native oxide of tungsten, modeled as amorphous WO₃ with 4.1 OH per nm², tricarbonyl(trimethylenemethane)ruthenium adsorbed on a full inhibitor layer of (dimethylamino)trimethylsilane (bound by SiMe3(NMe2) + H* → SiC3H9* + C2H7N; 2.7 per nm²), less one molecule per cell,, 1.46 nm² supercell, gas pressure 10 Pa / transition-state theory on optB88-vdW//r2SCAN+rVV10 (remark: not checked against measurements; one patch of a glass that a learned potential made; with estimated vibrations) / log10 of the equilibrium fractional coverage by the intact molecule at 250 °C, ignoring reactions: -5.4